Calculated properties

According to DFT (r2SCAN), Eu$_3$Ge$_4$Ir$_4$ (space group I-43m) has an atomic volume of 20 Å³/atom.
According to DFT (r2SCAN), IrMoSi (space group Pnma) has an atomic volume of 14 Å³/atom.